First-principles data

Within HSE06 on r²SCAN geometries, the 108 O atoms in In-Ga-O in the amorphous phase (In:Ga at. ratio 3:1) (pristine, quenched model 6) (remark: such values missed their lab check; a learned potential made the glass) is found to have a mean size of the quadrupole coupling C_Q of ¹⁷O (over all) of 3.60 MHz, a mean size of the quadrupole coupling C_Q of ¹⁷O (over the 50 bonded to 3 metals) of 5.02 MHz and a mean size of the quadrupole coupling C_Q of ¹⁷O (over the 57 bonded to 4 metals) of 2.34 MHz.
The 84 O atoms in amorphous In-Zn oxide (In:Zn = 1:2) (defect-free, quenched sample 3) was studied in HSE06 on r²SCAN geometries (remark: such values missed their lab check; a learned potential made the glass), where its mean size of the quadrupole coupling C_Q of ¹⁷O (over all) equals 2.31 MHz, its mean size of the quadrupole coupling C_Q of ¹⁷O (over the 3 bonded to 3 metals) equals 4.19 MHz, its mean size of the quadrupole coupling C_Q of ¹⁷O (over the 76 bonded to 4 metals) equals 2.23 MHz and its mean size of the quadrupole coupling C_Q of ¹⁷O (over the 5 bonded to 5 metals) equals 2.36 MHz.
The 96 O atoms in Ga-Zn-O in the amorphous phase (Ga:Zn at. ratio 2:1) (pristine, quenched model 6) was studied in DFT (r2SCAN) (remark: such values missed their lab check; a learned potential made the glass), where its mean size of the quadrupole coupling C_Q of ¹⁷O (over all) equals 4.81 MHz, its mean size of the quadrupole coupling C_Q of ¹⁷O (over the 80 bonded to 3 metals) equals 5.17 MHz and its mean size of the quadrupole coupling C_Q of ¹⁷O (over the 14 bonded to 4 metals) equals 2.79 MHz.
Within DFT (r2SCAN), the 102 O atoms in Ga-Zn-O in the amorphous phase (Ga:Zn at. ratio 5:1) (pristine, quenched model 6) (remark: such values missed their lab check; a learned potential made the glass) is found to have a mean size of the quadrupole coupling C_Q of ¹⁷O (over all) of 5.13 MHz, a mean size of the quadrupole coupling C_Q of ¹⁷O (over the 93 bonded to 3 metals) of 5.27 MHz and a mean size of the quadrupole coupling C_Q of ¹⁷O (over the 8 bonded to 4 metals) of 3.31 MHz.
Within DFT (r2SCAN), the 108 O atoms in In-Ga-O in the amorphous phase (In:Ga at. ratio 1:2) (pristine, quenched model 4) (remark: such values missed their lab check; a learned potential made the glass) is found to have a mean size of the quadrupole coupling C_Q of ¹⁷O (over all) of 4.50 MHz, a mean size of the quadrupole coupling C_Q of ¹⁷O (over the 79 bonded to 3 metals) of 5.15 MHz and a mean size of the quadrupole coupling C_Q of ¹⁷O (over the 27 bonded to 4 metals) of 2.51 MHz.
Within DFT (r2SCAN), the 108 O atoms in amorphous Ga2O3 (a-Ga2O3) (pristine, quenched model 7) (remark: such values missed their lab check; a learned potential made the glass) is found to have a mean size of the quadrupole coupling C_Q of ¹⁷O (over all) of 5.27 MHz, a mean size of the quadrupole coupling C_Q of ¹⁷O (over the 99 bonded to 3 metals) of 5.46 MHz and a mean size of the quadrupole coupling C_Q of ¹⁷O (over the 7 bonded to 4 metals) of 2.54 MHz.
The 90 O atoms in a-InGaZnO (In:Ga:Zn = 2:1:3) (pristine, quenched model 7) was studied in HSE06 on r²SCAN geometries (remark: such values missed their lab check; a learned potential made the glass), where its mean size of the quadrupole coupling C_Q of ¹⁷O (over all) equals 3.35 MHz, its mean size of the quadrupole coupling C_Q of ¹⁷O (over the 34 bonded to 3 metals) equals 4.73 MHz and its mean size of the quadrupole coupling C_Q of ¹⁷O (over the 54 bonded to 4 metals) equals 2.56 MHz.
Within HSE06 on r²SCAN geometries, the 108 O atoms in In-Ga-O in the amorphous phase (In:Ga at. ratio 1:1) (pristine, quenched model 7) (remark: such values missed their lab check; a learned potential made the glass) is found to have a mean size of the quadrupole coupling C_Q of ¹⁷O (over all) of 4.56 MHz, a mean size of the quadrupole coupling C_Q of ¹⁷O (over the 79 bonded to 3 metals) of 5.20 MHz and a mean size of the quadrupole coupling C_Q of ¹⁷O (over the 29 bonded to 4 metals) of 2.79 MHz.
Within DFT (r2SCAN), the 96 O atoms in amorphous In-Ga-Zn oxide (In:Ga:Zn = 1:3:2) (defect-free, quenched sample 8) (remark: such values missed their lab check; a learned potential made the glass) is found to have a mean size of the quadrupole coupling C_Q of ¹⁷O (over all) of 4.11 MHz, a mean size of the quadrupole coupling C_Q of ¹⁷O (over the 66 bonded to 3 metals) of 4.76 MHz and a mean size of the quadrupole coupling C_Q of ¹⁷O (over the 29 bonded to 4 metals) of 2.62 MHz.